First-principles data

1. TiO$_2$(101) (anatase, clean surface), ordered monolayer of the thiol C12H26S (R-SH → RS* + H*, R = dodecyl, H* on a surface anion): r²SCAN+rVV10 on rev-vdW-DF2 geometries (remark: this kind of calculation missed its lab check; at one density or more, protons moved, so the layer isn't quite the equation's product) SAM packing density with the lowest energy per adsorbate (2.58 vs 3.45 vs 5.17) 2.58 molecules/nm²
2. clean alpha-Al$_2$O$_3$ (0001), ordered monolayer of the phosphonic acid C8H19O3P (R-PO(OH)2 → RPO3H* + H*, R = octyl, H* on a surface anion): BEEF-vdW on rev-vdW-DF2 geometries (remark: this kind of calculation missed its lab check; at one density or more, protons moved, so the layer isn't quite the equation's product; at one density or more, includes a rearrangement of the surface) SAM packing density with the lowest energy per adsorbate (2.56 vs 3.41 vs 5.11) 2.56 molecules/nm²
3. clean Cu(111) single-crystal surface, ordered monolayer of the carboxylic acid C7HF5O2 (R-COOH → RCOO* + ½ H2, R = pentafluorophenyl): optB88-vdW on rev-vdW-DF2 geometries (remark: this kind of calculation missed its lab check) SAM packing density with the lowest energy per adsorbate (2.6 vs 3.04 vs 3.64) 3.64 molecules/nm²
4. (101) face of α-cristobalite (SiO$_2$) bearing 4.9 single silanol groups per square nanometre, ordered monolayer of the silanetriol C11H26O3Si (O-H* + R-Si(OH)3 → O-Si(OH)2R* + H2O, R = undecyl): BEEF-vdW on rev-vdW-DF2 geometries (remark: this kind of calculation missed its lab check; the silanes aren't cross-linked) optimal packing density in terms of energy per molecule, comparing 2.45 and 4.9 2.45 molecules/nm²
5. bare monoclinic HfO2(001), ordered monolayer of the thiol C10H5F17S (R-SH → RS* + H*, R = 1H,1H,2H,2H-perfluorodecyl, H* on a surface anion): BEEF-vdW on rev-vdW-DF2 geometries (remark: this kind of calculation missed its lab check) SAM packing density with the lowest energy per adsorbate (1.9 vs 2.53 vs 3.79) 1.90 molecules/nm²
6. bare monoclinic WO3(001), ordered monolayer of the alcohol C18H38O (R-OH → RO* + H*, R = octadecyl, H* on a surface anion): r²SCAN+rVV10 on rev-vdW-DF2 geometries (remark: this kind of calculation missed its lab check; at one density or more, protons moved, so the layer isn't quite the equation's product) optimal packing density in terms of energy per molecule, comparing 1.84 and 3.69 3.69 molecules/nm²
7. bare Cu2O(111), ordered monolayer of the amine C4H11N (R-NH2 → RNH2*, R = butyl): BEEF-vdW on rev-vdW-DF2 geometries (remark: this kind of calculation missed its lab check; a non-stoichiometric surface may be more stable; at one density or more, not every molecule is bonded to the surface; at one density or more, includes a rearrangement of the surface) optimal packing density in terms of energy per molecule, comparing 3.23 and 4.84 3.23 molecules/nm²
8. clean Au(111) single-crystal surface, ordered monolayer of the thiol C8H18S (R-SH → RS* + ½ H2, R = octyl): rev-vdW-DF2 (remark: this kind of calculation missed its lab check; without the metal adatoms that real thiolates bind; without the herringbone reconstruction) SAM packing density with the lowest energy per adsorbate (3.92 vs 4.58 vs 5.49) 4.58 molecules/nm²
9. bare Ru(0001), ordered monolayer of the carboxylic acid C9H18O2 (R-COOH → RCOO* + ½ H2, R = octyl): BEEF-vdW on rev-vdW-DF2 geometries (remark: this kind of calculation missed its lab check) SAM packing density with the lowest energy per adsorbate (3.97 vs 4.54 vs 5.29) 4.54 molecules/nm²
10. clean W(110) single-crystal surface, ordered monolayer of the carboxylic acid C13H26O2 (R-COOH → RCOO* + ½ H2, R = dodecyl): rev-vdW-DF2 (remark: this kind of calculation missed its lab check; at one density or more, a carboxylate has bent over, and binds through its carbon too; at one density or more, a packing with broken molecules is lower, so the layer may not last) SAM packing density with the lowest energy per adsorbate (3.54 vs 4.04 vs 4.72) 3.54 molecules/nm²
11. clean Mo(110) single-crystal surface, ordered monolayer of the phosphonic acid C10H6F17O3P (R-PO(OH)2 → RPO3H* + ½ H2, R = 1H,1H,2H,2H-perfluorodecyl): rev-vdW-DF2 (remark: this kind of calculation missed its lab check) SAM packing density with the lowest energy per adsorbate (2.38 vs 2.86 vs 3.58) 3.58 molecules/nm²
12. clean Rh(111) single-crystal surface, ordered monolayer of the phosphonic acid C12H27O3P (R-PO(OH)2 → RPO3H* + ½ H2, R = dodecyl): r²SCAN+rVV10 on rev-vdW-DF2 geometries (remark: this kind of calculation missed its lab check) SAM packing density with the lowest energy per adsorbate (3.22 vs 4.02 vs 4.6) 4.02 molecules/nm²